Simulation summary

Q: What does r2SCAN give for an extra Zn atom in organosilicate glass (SiCOH) with CH2 as a quarter of its bridges (total cell charge +1, mean over cells of the lowest-energy site) (remark: the glass is a bond-switching model)?
A: The Bader charge of Zn is 0.79 e and the net spin moment is 1 μB.

Q: What does r²SCAN+rVV10 give for Zn adatom on a free-standing 1H-WSe2 monolayer with two neighbouring V_Se2 column vacancies, top and bottom Se missing in each (in its adsorbed configuration)?
A: The Bader charge of Zn is 0.21 e, the atomic moment of zinc by Hirshfeld analysis is 0.00 μB, the net spin moment is 0 μB, the r_min(Zn–W) is 2.56 Å and the r_min(Zn–Se) is 2.57 Å.

Task: estimate the r2SCAN result for the (H_i + Sn_Zn) complex in B4 ZnO (charge +1, atom: Zn with 4 O at 1.94 to 2.03 Å, 2.3 Å from the defect).
Answer: ground-state Bader charge of Zn 1.26 e and change in Zn Bader charge relative to the perfect crystal -0.01 e

Task: estimate the r²SCAN+rVV10 result for one Zn atom on suspended single-layer 1T-PtSe2 with a closest-spaced pair of V_Se, one per face (in its adsorbed configuration).
Answer: Bader charge of Zn 0.58 e, atomic moment of zinc by Hirshfeld analysis 0.00 μB, net spin moment 0 μB and r_min(Zn–Pt) 2.39 Å

Q: What does r²SCAN on r²SCAN+rVV10 geometries give for a surface Zn atom (bonded to 3 O, and to O of the adsorbate; 0.7 Å below the adsorbate-free surface's top heavy atom; one of 3 alike) beside reacted Si(OEt)4 (split into C6H15O3Si (on O and Zn) and C2H5O (on Zn)) on clean amorphous InGaZnO4 surface (adsorbed at a surface density of 0.86 × 10¹⁴ per cm²) (remark: one small patch, and a learned potential made the glass; other products may be lower)?
A: The ground-state Bader charge of Zn is 1.34 e, the atoms-in-molecules (AIM) charge on Zn with the core vacancy present and its charge counted is 1.95 e and the spread of the Zn 2p3/2 initial-state shifts across like atoms (highest minus lowest) is 0.58 eV.

Q: What does r2SCAN give for an extra Zn atom in amorphous sp²-bonded BN (total cell charge 0, mean over cells of the lowest-energy site) (remark: the glass is a bond-switching model)?
A: The Bader charge of Zn is 0.81 e and the net spin moment is 0 μB.

Q: What does r2SCAN give for Zn substituting for Mo at the (112) coherent twin boundary in Mo (Im-3m)?
A: The Bader charge of Zn at the site nearest the fault plane is -0.17 e, the shortest interatomic distance from Zn at the site adjacent to the fault plane (closest site) is 2.747 Å, the QTAIM charge of Zn at a site remote from the fault is -0.14 e, the Zn nearest-neighbour distance far from the fault plane is 2.753 Å and the relaxation volume at a bulk-like site far from the fault plane is -1.6 Å^3.

Q: What does rev-vdW-DF2 give for one Zn atom on a free-standing 1H-TaS2 sheet with an O impurity on one S site of the upper surface (adatom arriving from the upper side, at its relaxed position)?
A: The Bader charge of Zn is 0.88 e, the atomic moment of zinc by Hirshfeld analysis is 0.00 μB, the net spin moment is 0 μB, the r_min(Zn–O) is 2.01 Å, the r_min(Zn–S) is 2.36 Å and the r_min(Zn–Ta) is 3.15 Å.